Formula  Symmetry  Case  Theory  Remark  Defect formation energy [eV]
Ag2CuAl4  Imm2  neutral Ag vacancy (next to 2 Ag, 9 Al and 1 Cu), 35-atom cell, from the pure elements  r2SCAN  -  0.47
monoclinic ordered GaP0.75As0.25  Cc  neutral interstitial oxygen (O_i), 32-atom cell, from the pure elements  r2SCAN  -  -1.34
monoclinic TeBr4  C2/c  neutral interstitial helium (He_i), 30-atom cell, Te-rich  HSE06+D3(BJ)  doubtful: it includes the strain energy of another functional's geometry  0.25
orthorhombic LaYRu2Zn  Imm2  neutral ruthenium-on-lanthanum antisite defect (Ru_La), 30-atom cell, from the pure elements  r2SCAN+SOC  doubtful: it includes the strain energy of another functional's geometry  2.63
trigonal TaNb2SiC4  P3m1  neutral vacancy on the tantalum sublattice (V_Ta), 32-atom cell, from the pure elements  LDA  doubtful: it includes the strain energy of another functional's geometry  4.54
monoclinic K2Sn2S5  C2/c  neutral vacancy on the sulfur sublattice (V_S) (site 3 of 3), 36-atom cell, from the pure elements  r2SCAN  -  1.33
rhombohedral Sc4CoPd2Zn  R-3m  neutral vacancy on the scandium sublattice (V_Sc) (next to 1 Co, 4 Pd, 6 Sc and 3 Zn), 32-atom cell, from the pure elements  r2SCAN  -  2.18
hexagonal Ge2Bi2Te5  P-3m1  neutral Te vacancy (next to 3 Ge), 36-atom cell, from the pure elements  rVV10  -  2.01
rhombohedral RhTe6Cl3  R-3c  neutral tellurium self-interstitial (Te_i), 40-atom cell, from the pure elements  LDA  doubtful: it includes the strain energy of another functional's geometry  0.80
C14 Be2W  -  neutral vacancy on the tungsten sublattice (V_W), 36-atom cell, Be-rich  r2SCAN  -  3.41
orthorhombic Ca2PtO4  Cmmm  neutral vacancy on the oxygen sublattice (V_O) (4-fold site), 28-atom cell, from the pure elements  MACE-MPA-0 (machine-learned potential)  -  3.24
orthorhombic Sr2CaWN4  Pmn2_1  neutral calcium-on-tungsten antisite defect (Ca_W), 32-atom cell, from the pure elements  HSE06  -  8.67
orthorhombic TiRhPdCu  Pmmm  neutral titanium-on-copper antisite defect (Ti_Cu), 32-atom cell, from the pure elements  r2SCAN+SOC  doubtful: it includes the strain energy of another functional's geometry  0.26
In7GaP2As6  Pmm2  neutral As vacancy (site 3 of 4), 32-atom cell, from the pure elements  r2SCAN+rVV10  doubtful: it includes the strain energy of another functional's geometry  2.89
monoclinic La2Ag2Sn3  P2_1/m  neutral vacancy on the tin sublattice (V_Sn) (6-fold site), 28-atom cell, from the pure elements  r2SCAN  -  2.17
triclinic ordered In0.1Al0.9Sb  P1  neutral indium-on-aluminum antisite defect (In_Al) (site 4 of 9), 40-atom cell, from the pure elements  PBEsol  -  0.14